Calculated properties

amorphous In-Ga-Zn oxide (In:Ga:Zn = 1:2:1), O atom (bonded to 2 Ga and 1 Zn; 3.37 Å from the defect) at an O vacancy holding two H (charge 0; as two H on metals; the missing O was bonded to 2 Ga and 1 Zn; nearest metals Ga at 1.7 Å, Zn at 2.6 Å, Ga at 2.6 Å, Ga at 3.1 Å and Ga at 3.1 Å) by DFT-r2SCAN (remark: not checked against measurements; a learned potential made the glass; includes a lasting rearrangement of the glass; with the core hole its sign may differ) -> initial-state oxygen 1s core-electron binding energy minus its mean value in the film without defects 0.05 eV, defect-induced initial-state shift in the O 1s binding energy of the same atom 0.17 eV
amorphous In-Ga-Zn-O (In:Ga:Zn = 2:3:1), O atom (bonded to 1 In and 2 Ga; to 2 In and 2 Ga without the defect; 3.28 Å from the defect) at an O vacancy (charge 0; the missing O was bonded to 1 In, 1 Ga and 2 Zn; nearest metals Ga at 1.3 Å, Zn at 1.8 Å, Zn at 1.9 Å, In at 2.4 Å and In at 3.3 Å) by DFT-r2SCAN (remark: not checked against measurements; a learned potential made the glass; with the core hole its sign may differ) -> initial-state oxygen 1s core-electron binding energy minus its mean value in the film without defects 0.41 eV, defect-induced initial-state shift in the O 1s binding energy of the same atom -0.36 eV
amorphous Ga-Zn-O with Ga:Zn = 5:1, O atom (bonded to 3 Ga; 2.59 Å from the defect) at interstitial H (charge -1; as H on metal; nearest metals Ga at 1.6 Å, Ga at 1.7 Å, Ga at 2.8 Å, Ga at 3.0 Å and Ga at 3.1 Å) by DFT-r2SCAN (remark: not checked against measurements; a learned potential made the glass; usually not the lowest form at this charge; without the cell's charged background, about 0.2 eV higher per unit of positive charge; with the core hole its sign may differ) -> initial-state oxygen 1s core-electron binding energy minus its mean value in the film without defects -0.45 eV, defect-induced initial-state shift in the O 1s binding energy of the same atom -0.42 eV
amorphous In-Ga-Zn-O (In:Ga:Zn = 3:1:2), O atom (bonded to 1 In and 2 Zn; 3.50 Å from the defect) at an O vacancy (charge 0; the missing O was bonded to 3 In and 1 Ga; nearest metals In at 1.9 Å, In at 2.1 Å, In at 2.3 Å, Ga at 2.9 Å and Zn at 3.3 Å) by DFT-r2SCAN (remark: not checked against measurements; a learned potential made the glass; with the core hole its sign may differ) -> initial-state oxygen 1s core-electron binding energy minus its mean value in the film without defects -0.37 eV, defect-induced initial-state shift in the O 1s binding energy of the same atom -0.05 eV